Computed values

Formula, System, Method, Remark, Result
amorphous InGaZnO4 with 6.9 OH per nm², "reaction O-H* + WF6 → O-WF5* + HF (first ligand exchange), 1.16 nm² cell", r²SCAN+rVV10, one patch of a glass that a learned potential made; other bonds change too, "TS distance between the H and F atoms that become bonded 1.03 Å; TS distance between the W and O atoms that become bonded 1.78 Å; d(O–H) at the TS (bond cleaved) 1.37 Å; d(W–F) at the TS (bond cleaved) 2.54 Å; lower bound on ν‡ (imaginary mode, absolute value) 96 1/cm"
Cu2O(100) with 5.6 bridging OH per 100 Å² (model for the native oxide on copper), "reaction O-H* + MoF6 → O-MoF5* + HF, in-plane cell area 1.43 nm²", r²SCAN+rVV10, -, H–F separation at the saddle point for the bond that forms 1.07 Å; Mo–O separation at the saddle point for the bond that forms 2.10 Å; dTS(O–H) of the bond cleaved in the reaction 1.27 Å; dTS(Mo–F) of the bond cleaved in the reaction 2.34 Å; lower limit on the imaginary-mode wavenumber at the TS 187 1/cm; ZPE correction to ETS (reference: separated reactants) -0.08 eV
"β-Si3N4(0001) with 6.0 OH and 6.0 NH per nm², carrying the product of O-H* + MoF6 → O-MoF5* + HF", "reaction MoF5* + H2 → MoHF4* + HF, in-plane cell area 1.50 nm²", r²SCAN+rVV10, the slab has a lower form, H–F separation at the saddle point for the bond that forms 1.16 Å; Mo–H separation at the saddle point for the bond that forms 1.86 Å; transition-state distance of the cleaved H-H bond 0.99 Å; dTS(Mo–F) of the bond cleaved in the reaction 2.20 Å; lower limit on the imaginary-mode wavenumber at the TS 734 1/cm; ZPE correction to ETS (reference: separated reactants) 0.12 eV